DFT results

monoclinic MgHfTa2O8 (magnesium hafnium tantalum oxide) (space group P2, no. 3) was studied in hybrid DFT (HSE06), where its calculated smallest direct gap equals 5.617 eV. monoclinic Y3In2Al2GaN8 (space group Cm, no. 8) (-2.4% strain applied along the [100] axis) was studied in PBE0+D3(BJ), where its calculated smallest direct gap equals 3.322 eV.